We ran PBEsol on the (223) surface plane of titanium nitride [Fm-3m, #225] (unreconstructed step vicinal to Ti-terminated (111), second-lowest-energy edge termination in PBEsol at midway chemical potentials, least-coordinated atom Ti with 3 neighbours, 0.33 excess N per step period relative to bulk and terraces) (remark: not checked against measurements) and found that its surface energy (chemical potentials midway between the pure elements' limits) is 3.63 J/m².
When the (3 3 -1) surface of Ir [Fm-3m] (unreconstructed, vicinal to (110)) is calculated with LDA on rescaled PBEsol geometries (remark: not checked against measurements), the surface energy is 3.31 J/m².
We ran LDA on rescaled PBEsol geometries on the (597) surface plane of cobalt disilicide (structure: fluorite (C1), reconstruction: none, vicinal to: (111), terrace termination: full Si-Co-Si layer, edge termination: second lowest in PBEsol energy at mid-range μ, least coordinated atom: Si (CN 5), composition: stoichiometric) (remark: not checked against measurements) and found that its surface energy is 2.13 J/m².
When the (335) surface plane of platinum [Fm-3m, #225] (stepped surface with (111) terraces, unreconstructed) is calculated with LDA on rescaled PBEsol geometries (remark: not checked against measurements), the surface energy is 2.19 J/m². Experiment gives Pt (Fm-3m) a mean surface energy of 2.28 J/m² (at the melting point).
We ran r2SCAN on r2SCAN+rVV10 geometries on a free-standing (110) film of 4 cation layers cut from rutile (P42/mnm) SnO2 (2×1 cell, with 1 × (O replaced by 2 F) on each face per 43 Å² cell) (remark: not checked against measurements) and found that its surface energy (mean of both faces, relative to the crystal and free HF and H2O at 0 K) is 0.51 J/m², its energy relative to the bulk rutile (P42/mnm) phase and free HF and H2O at 0 K is 171.1 meV per cation, its energy change from the bare film (per O replaced by 2 F, taking up HF and giving off H2O, negative if favorable) is -2.129 eV and its magnitude of the difference between its faces' vacuum levels is 0.00 eV.
When a freestanding (210)-oriented antipolar Pbca ZrO2 thin film with a thickness of 8 cation layers (orientation given for a 10.1 × 5.3 × 5.1 Å bulk cell, each surface carrying 3 adsorbed H2O per 74 Å²) is calculated with one-shot HSE06 on r2SCAN+rVV10 orbitals and geometries (remark: the same calculation in r2SCAN+rVV10 missed its lab check), the surface energy (mean of both faces, relative to the crystal and free H2O at 0 K) is 0.43 J/m² and the energy change from the bare film (per H2O taken up, negative if favorable) is -1.658 eV.
When a freestanding (010)-oriented HfO2 thin film 6 cation layers thick, cut from the ferroelectric orthorhombic Pca2_1 phase (c as the polar axis, uptake of 2 NH3 per surface in a 26 Å² cell) is calculated with HSE06 on r2SCAN+rVV10 geometries (remark: not checked against measurements), the surface energy (mean of both faces, relative to the crystal and free NH3 at 0 K) is 0.61 J/m² and the energy relative to the bulk monoclinic (P21/c) phase and free NH3 at 0 K is 239.7 meV per cation.
When a substrate-free Hf0.5Zr0.5O2 film 5 cation layers thick, cut parallel to the (101) plane of the tetragonal P42/nmc crystal (indexing basis (a, b, c) = (3.6, 3.6, 5.2) Å, interleaved Hf and Zr planes, 1×2 surface mesh, both faces bare) is calculated with r2SCAN+rVV10 (remark: not checked against measurements; it may have no barrier to the lower form; only metastable), the surface energy (mean of both faces) is 1.49 J/m², the energy relative to the bulk monoclinic (P21/c) phase is 513.2 meV per cation, the energy above the lowest structure found for this film is 5 meV per cation and the magnitude of the difference between its faces' vacuum levels is 0.04 eV.
We ran RPBE on rescaled PBEsol geometries on the (12 5 5) facet of tungsten [Im-3m, #229] (stepped surface with (211) terraces, unreconstructed) (remark: not checked against measurements) and found that its surface energy is 3.42 J/m².
When a free-standing (11-20) film of 12 cation layers cut from hexagonal (P-3m1) La2O3 (pristine surface, indexed using lattice parameters 3.9, 3.9 and 6.1 Å) is calculated with LDA on r2SCAN+rVV10 geometries (remark: not checked against measurements), the surface energy (mean of both faces) is 1.22 J/m², the energy relative to the bulk hexagonal (P-3m1) phase is 261.6 meV per cation and the magnitude of the difference between its faces' vacuum levels is 0.00 eV.
We ran LDA on r2SCAN+rVV10 geometries on a (100) slab in vacuum with 6 cation layers cleaved from bulk α-PbO2-type TiO2 (space group Pbcn) (orientation given for a 4.5 × 5.5 × 4.9 Å bulk cell, each surface carrying 3 adsorbed H2O per 27 Å²) (remark: the same calculation in r2SCAN+rVV10 missed its lab check) and found that its surface energy (mean of both faces, relative to the crystal and free H2O at 0 K) is -0.95 J/m² and its energy change from the bare film (per H2O taken up, negative if favorable) is -1.376 eV.
We ran LDA on r2SCAN+rVV10 geometries on an unsupported ultrathin film of rutile-phase GeO2 (P42/mnm) consisting of 6 cation planes parallel to (101) (2×1 supercell of 46 Å², on each face 1 O sites each replaced by 2 Cl) (remark: not checked against measurements) and found that its surface energy (mean of both faces, relative to the crystal and free HCl and H2O at 0 K) is 1.35 J/m², its energy relative to the bulk rutile (P42/mnm) phase and free HCl and H2O at 0 K is 325.4 meV per cation, its energy change from the bare film (per O replaced by 2 Cl, taking up HCl and giving off H2O, negative if favorable) is -1.716 eV and its magnitude of the difference between its faces' vacuum levels is 0.04 eV.
When a (110) slab in vacuum with 10 cation layers cleaved from bulk rock-salt ZnO (space group Fm-3m) ((2×2) surface cell of 51 Å², 5 H2O adsorbed per side) is calculated with LDA on r2SCAN+rVV10 geometries (remark: the same calculation in r2SCAN+rVV10 missed its lab check), the surface energy (mean of both faces, relative to the crystal and free H2O at 0 K) is -0.93 J/m² and the energy change from the bare film (per H2O taken up, negative if favorable) is -1.767 eV.
We ran r2SCAN+rVV10 on an unsupported (-201) nanosheet of 6 cation layers taken from the θ polymorph of Al2O3 (C2/m) (indices based on a 11.8 × 2.9 × 5.6 Å unit cell, 2×1 supercell, coverage of 2 H2O per 41 Å² on each side) (remark: this method missed its lab check) and found that its surface energy (mean of both faces, relative to the crystal and free H2O at 0 K) is 0.03 J/m² and its energy change from the bare film (per H2O taken up, negative if favorable) is -2.047 eV.
We ran LDA on r2SCAN+rVV10 geometries on a (110) slab in vacuum with 10 cation layers cleaved from bulk rock-salt AlN (space group Fm-3m) ((2×2) surface cell of 46 Å², 2 HF adsorbed per side) (remark: not checked against measurements) and found that its surface energy (mean of both faces, relative to the crystal and free HF at 0 K) is 0.65 J/m², its energy relative to the bulk wurtzite (P63mc) phase and free HF at 0 K is 281.3 meV per cation, its energy of the crystal that it was cut from relative to the bulk wurtzite (P63mc) phase is 188.1 meV per cation and its energy change from the bare film (per HF taken up, negative if favorable) is -4.217 eV.